DFT results

[r²SCAN+rVV10] P21/c-phase ZrO2 doped with magnesium (3.12% of cations), with oxygen vacancies on 1.56% of oxygen sites for charge compensation and on another 1.56% without compensation, no applied stress, one SQS realization with cell contents Zr31MgO62: volumetric mass density = 5.703 g/cm^3, effective infrared-active mode frequency = 352 cm^-1
[DFT (PBEsol)] ZrN (zirconium nitride) (Fm-3m), titanium atoms randomly occupying zirconium lattice sites, 24% of Zr sites, equivalent to 12.0 per 100 total lattice sites: crystallographic density D_x = 6.98 g/cm^3, ΔV/V_0 vs. the defect-free crystal with equal site count (uncertainty ≥ 0.5 percentage points) = -4.6 %
[rev-vdW-DF2] solid C3H6AsN (SMILES C[As](C)C#N), molecular crystal, space group P-1, Z = 2 in the primitive cell: mass per unit volume = 1.798 g/cm^3
[r²SCAN+rVV10] polar orthorhombic (Pca21) HfO2 with Ca on 6.25% of the cation sites and Ta on 12.5% of the cation sites, stress-free, one quasi-random Hf26Ta4Ca2O64 cell (remark: the atoms moved further after the cell was relaxed, which leaves some stress): volumetric mass density = 10.112 g/cm^3, effective infrared-active mode frequency = 299 cm^-1
[rev-vdW-DF2] solid Zr(CH2tBu)(C5H5)2(Me) (CH2tBu has SMILES CC(C)(C)[CH2-]), molecular crystal of Pbca symmetry, primitive cell containing 8 formula units: mass per unit volume = 1.429 g/cm^3, smallest unit cell dimension = 7.989 angstrom, length of the second-longest crystallographic axis = 16.462 angstrom, greatest of the three unit-cell edge lengths = 21.743 angstrom
[r²SCAN+rVV10] polar o-HfO2 with 6.25% of the cations replaced by La, placed by filling adjacent cation planes normal to its b axis in turn, and 1.56% of the O sites vacant for compensation, relaxed lattice, Hf30La2O63 simulation cell: volumetric mass density = 10.200 g/cm^3, effective infrared-active mode frequency = 293 cm^-1
[r²SCAN+rVV10] Al,Cl-codoped t-ZrO2 (P42/nmc) with 6.25% Al on the cation sublattice and 3.12% Cl on the anion sublattice, no applied stress, one SQS realization with cell contents Zr30Al2O62Cl2: volumetric mass density = 5.858 g/cm^3, effective infrared-active mode frequency = 202 cm^-1
[rev-vdW-DF2] solid Os(C18H30)(cod) (C18H30 has SMILES CCc1c(CC)c(CC)c(CC)c(CC)c1CC), molecular solid, P-1, 2 f.u. per primitive cell, assumed isostructural with the ruthenium analogue: mass per unit volume = 1.668 g/cm^3